Calculated properties

formula & system & method & remark & result \\
\hline
amorphous HfO2 initially with 6.7 OH per nm², after 5.0 per nm² of the OH were replaced with F & recoil ejection of HfF from the surface, centre-of-mass kick of 17.33 eV on HfF along the outward normal, anchored by 3 Hf-O and 2 Hf-F bonds, Hf 1.91 Å under the highest atom, 1.19 nm² cell, 0 K, one trajectory, fragment defined as the kicked atoms plus attached ligands, excluding any that came off & r2SCAN molecular dynamics & a learned potential made the glass & total on-site magnetic moment of the departing fragment's atoms at 13.3 fs 0.00 μB; total on-site magnetic moment of the departing fragment's atoms at 26.8 fs 0.00 μB; total on-site magnetic moment of the departing fragment's atoms at 41.8 fs 0.00 μB; total on-site magnetic moment of the departing fragment's atoms at 64.3 fs 0.00 μB; total on-site magnetic moment of the departing fragment's atoms at 94.3 fs 0.00 μB; total on-site magnetic moment of the departing fragment's atoms at 130.3 fs 0.00 μB \\
tungsten (110) (clean starting surface, added hydrogen coverage 10.6 nm⁻²) & recoil ejection of WH from the surface, single trajectory, E_recoil = 11.46 eV, whole-group kick of WH (shared ligands counted) outward along the normal, 10 W-W + 2 W-H + 2 H-W anchoring bonds, W depth 1.06 Å below the highest atom, 0.85 nm² cell at 0 K, departing fragment = kicked atoms + attached ligands − anything broken off & r2SCAN molecular dynamics & - & total on-site magnetic moment of the departing fragment's atoms at 16.19 fs 0.00 μB; total on-site magnetic moment of the departing fragment's atoms at 31.59 fs 1.42 μB; total on-site magnetic moment of the departing fragment's atoms at 50.38 fs 2.19 μB; total on-site magnetic moment of the departing fragment's atoms at 70.54 fs 2.48 μB; total on-site magnetic moment of the departing fragment's atoms at 96.57 fs 3.83 μB; total on-site magnetic moment of the departing fragment's atoms at 129.9 fs 4.19 μB \\
(110) face of silicon with every top atom singly terminated by hydrogen and a subsequent HF loading of 1.6 nm⁻² & recoil ejection of F from the surface, kick along the outward normal to the F atom, which has 1 F-Si bond to the surface and is outermost, 1.25 nm² cell at 0 K, one trajectory after a recoil of 5.33 eV, the departing fragment being the kicked atoms with any ligands that hung on them, less any that have broken away & r2SCAN molecular dynamics & may be off, as the trajectory didn't conserve energy well & total on-site magnetic moment of the departing fragment's atoms at 7.59 fs 0.00 μB; total on-site magnetic moment of the departing fragment's atoms at 16.38 fs 0.00 μB; total on-site magnetic moment of the departing fragment's atoms at 31.38 fs 0.00 μB; total on-site magnetic moment of the departing fragment's atoms at 62.88 fs 0.03 μB; total on-site magnetic moment of the departing fragment's atoms at 109.38 fs 0.06 μB; total on-site magnetic moment of the departing fragment's atoms at 158.88 fs 0.06 μB \\